First-principles data

Calculations on Cu3 S1 Se3 Ta1 [R3m, no. 160] with DFT (r2SCAN) yield a refractive indices for light polarised (across c) of 2.537 and a refractive indices for light polarised (along c) of 2.516. Calculations on F5 Ge1 Sb1 [P1, no. 1] with r2SCAN and r2SCAN+rVV10 yield a refractive indices for light polarised (at θ = 22° from z and φ = 177° from x) of 1.616, a refractive indices for light polarised (at θ = 72° from z and φ = −40° from x) of 1.702 and a refractive indices for light polarised (at θ = 77° from z and φ = 54° from x) of 1.710.